At the hybrid DFT (HSE06) level, ordered Ba1.5Sr0.5MgSi2O7 (Cm) shows an energy of mixing from Ba2MgSi2O7 and Sr2MgSi2O7 in the P-421m structure of 1.399 meV/atom.